Crystal	Space group	Functional	Result
NaPmS2	R-3m	r2SCAN	m_e* 0.55 m_0
Cs2Zn3SiAs4	C222	r2SCAN+rVV10 shifted to the HSE06 gap	refractive index extrapolated to infinite wavelength 2.90; high-frequency dielectric constant ε_∞ 8.42; refractive index at 589 nm 3.26; long-wavelength refractive-index anisotropy 0.285; refractive-index anisotropy at 589 nm 0.508; direct absorption onset at α = 1 μm⁻¹ 1.92 eV
CoCrSe2	Pmm2	r2SCAN+rVV10	average volume per atom 20.6 A^3/atom
Ca4Zn2Ga	R-3m	r2SCAN	volume-normalized absorption cross section of a small nanosphere in water (400–700 nm) 37 μm²/μm³; volume-normalized absorption cross section of a small nanosphere in water (700–1350 nm) 4.4 μm²/μm³
LuAg2ScO4	P-3m1	r2SCAN	average volume per atom 14.7 A^3/atom
MoRh4Pt2	P1	r2SCAN	density of states at the Fermi energy 0.84 per eV per atom
Cs2Hg2UTe4	P2/m	r2SCAN+rVV10	b-axis electron effective mass 2.7 m_0; m_e* (3° from [101]) 5.2 m_0; m_e* (8° from [10−1]) 40 m_0
Sc3RhO	I4/mcm	r2SCAN	plasma frequency ω_p 3.00 eV; rms band velocity at the Fermi level 2.84 ×10⁵ m/s; product of electrical resistivity ρ and carrier mean free path λ 16.7 ×10⁻¹⁶ Ω m²; minimum plasma energy ħω_p 2.93 eV; largest intraband plasma frequency 3.12 eV; resistivity–mean free path product along the best axis 16.5 ×10⁻¹⁶ Ω m²